Computed values

When ruthenium containing dissolved chromium is calculated with DFT (r2SCAN), the stacking-fault energy slope is -9.797 mJ/m² per at.%, the stacking fault energy (SFE) of the pure host is 702.062 mJ/m² and the solute misfit volume is -0.998 Å3. When an AgGaTe₂ (103)/AgAlTe₂ (103) stack, lattice match 3 is calculated with r2SCAN+rVV10 (remark: not checked against measurements), the valence-band edge of AgGaTe₂ above that of AgAlTe₂ is 0.27 eV and the conduction-band edge of AgGaTe₂ above that of AgAlTe₂ is -0.69 eV. We ran r2SCAN+rVV10 on Cu₃Al (001)/B (10-11) (remark: this method failed a lab check: work of separation) and found that its interfacial work of separation is 3.45 J m-2. When ScSb on Ge(111) is calculated with DFT (r2SCAN), the energy per unit interface area is 0.24 J m-2. When crystalline V₃WN₄ on top of HfSiO₄, with 2 O/nm² at the interface is calculated with DFT (r2SCAN) (remark: a learned potential made the glass; this method failed its lab check), the Φ_m,eff is 4.816 eV. When Mg₂Si (111)/AlP (110) is calculated with r2SCAN+rVV10, the interfacial work of separation is 0.86 J m-2, the shortest distance across the interface is 2.44 Å and the interfacial dipole shift is -1.69 eV. When P63/mmc Ru(10-10) on C2/c Ba2ZnO3(001) is calculated with r2SCAN+rVV10, the shortest distance across the interface is 2.01 Å and the interfacial dipole shift is 2.42 eV. When Pb_Si at the GaP/Si(001) heterointerface (at a coverage of 1.69 × 10¹⁴ atoms cm⁻²) is calculated with DFT (r2SCAN), the energy of segregation from the silicon interior to the interface is -0.07 eV and the band line-up shift (GaP minus Si) is 0.11 eV.